Computed values

Calculations on Pt6GaGe (I-42m) (+1.6% biaxial (001) strain at constant perpendicular cell length) with r²SCAN yield an electronic density of states near the Fermi level (within about 0.2 eV) of 0.541 states/eV per atom, a strain energy per atom of 10.80 meV atom⁻¹ and a mean in-plane stress σ∥ (positive = tensile) of 6.791 GPa. Calculations on PdNiSn2 (P4mm) with r²SCAN yield an electronic density of states near the Fermi level (within about 0.2 eV) of 0.351 states/eV per atom and a mean Fermi velocity ⟨vF⟩ of 6.560 10⁵ m/s.